reaction Si3H8* → SiH3SiH2SiH2* + H* on Si-terminated CoSi2(111) precovered with 2.7 Me-amd per nm², 1.49 nm² cell, Me-amd: N,N'-dimethylacetamidinate | RPBE//rev-vdW-DF2 (remark: not checked against measurements; the layer rearranges into a lower form than its reference; the layer has a lower arrangement that the search missed) | reaction energy with each species adsorbed separately -0.35 eV
hydroxylated wurtzite ZnO(0001) with 5.6 bridging OH/nm², reaction OH* + EtOH → OEt* + H2O (surface group's replacement), periodic surface cell, 1.08 nm² | ωB97M-V//r2SCAN+rVV10 (remark: not checked against measurements; the polar slab has an unscreened field) | best-site reaction energy including product desorption, from separated reactants to separated products (best of the sites found) -0.20 eV
amorphous Ta2O5 with 4.7 OH per nm², reaction O-Zr(NMe2)3* + H2O → O-Zr(NMe2)2(OH)* + HNMe2 (co-reactant's ligand exchange; following O-H* + Zr(NMe2)4 → O-Zr(NMe2)3* + HNMe2; the grafted Zr is bonded to two O and one OH of the surface), 1.27 nm² cell | rev-vdW-DF2//r2SCAN+rVV10 (remark: not checked against measurements; one patch of a glass that a learned potential made; other bonds change too; the reference surface relaxed to a lower form; the starting fragment isn't quite the equation's) | energy of the separated products relative to the separated reactants -0.87 eV | reaction energy to the adsorbed product state, referenced to the separated reactants, before desorption -1.63 eV | desorption energy of the gaseous product 0.76 eV
reaction Hf(cyclo[CCHCHCHCH])CpCl* → Hf(cyclo[CCHCHCHCH])(Cp)* + Cl* on Hf/N-terminated HfN(100) | RPBE//rev-vdW-DF2 (remark: this method puts whole depositions too far uphill) | reaction energy with each species adsorbed separately 0.06 eV
the reaction MoO2I2* + H* → MoO2I* + HI* on Mo(111) | optB88-vdW//rev-vdW-DF2 (remark: this method puts whole depositions too far uphill; a bond is so stretched that an adsorbate may be little more than its pieces; a pose with a barely broken bond is lower) | reaction energy with each species adsorbed separately 2.32 eV
the reaction CH3CH2CH* → CH3CH2C* + H* on Al-terminated D023-ZrAl3(110) | rev-vdW-DF2 (remark: not checked against measurements) | reaction energy with each species adsorbed separately 0.56 eV
H-terminated Si(100)-(2×1) (one H per dimer atom), etch step (*Si)2(*SiH)SiH + F2(g) → (*Si)(*SiH)SiHF + *SiF (F2 breaking the Si-Si back bond; doped with As; As in place of a subsurface Si, two bonds from the site), supercell cross-section 1.18 nm² | HSE06-D3(BJ)//r2SCAN+rVV10 (remark: not checked against measurements; a state is metallic, and so sensitive to the k-mesh; its electronic state is in doubt) | reaction energy E_rxn of product formation at the best site located, referenced to infinitely separated reactants -6.66 eV
loss of the cyclic CCHCHCHCH ligand from adsorbed Rh(cyclo-CCHCHCHCH) to the Rh(100) surface, leaving Rh* | optB88-vdW//rev-vdW-DF2 (remark: this method puts whole depositions too far uphill; an adsorbate's ring lies on the surface, and has nearly left its metal) | reaction energy with each species adsorbed separately 0.43 eV
the reaction H2* → 2 H* on Al/Ir-terminated IrAl(110) precovered with 8.8 CH3 per nm², 1.02 nm² cell | RPBE//rev-vdW-DF2 (remark: not checked against measurements) | reaction energy with each species adsorbed separately -0.36 eV
(111) surface of palladium carrying 3.8 Cl per nm² on the terrace, etch step *PdCl + *Cl → PdCl2(g) (the Pd is an adatom, and takes Cl from the terrace), 1.05 nm^2 surface supercell | RPBE//r2SCAN+rVV10 (remark: not checked against measurements; its electronic state is in doubt) | reaction energy excluding product desorption -0.41 eV | ΔE_rxn with the product adsorbed in its lowest-energy form found -0.57 eV
TaI2* → TaI* + I* on Al-terminated Al3Ta(110) with 17.2 Al/nm² preadsorbed, cell cross-section 1.4 nm^2 | RPBE//rev-vdW-DF2 (remark: this method puts whole depositions too far uphill; the surface itself rearranges; an adsorbed state may be short-lived; the products may have a lower form, or attract) | reaction energy with each species adsorbed separately 0.27 eV
reaction Ta((CH3)3CN)(N(CH3)2)(NH3)* → Ta((CH3)3CN)(N(CH3)2)(NH2)* + H* on N-terminated ε-TaN(10-11) | r2SCAN+rVV10//rev-vdW-DF2 (remark: this method puts whole depositions too far uphill) | reaction energy with each species adsorbed separately -1.50 eV